{"compound": "bare Ru(0001)", "system": "surface Ru atom (bonded to 9 Ru, and to O of the adsorbate; level with the adsorbate-free surface's top heavy atom) beside intact adsorbed EtOH, coverage 0.99 per nm²", "method": "r2SCAN+rVV10", "smallest bonded Ru–Ru distance [Å]": 2.60, "longest Ru-Ru bond distance [Å]": 2.73, "Ru–O bond length to the adsorbate [Å]": 2.25}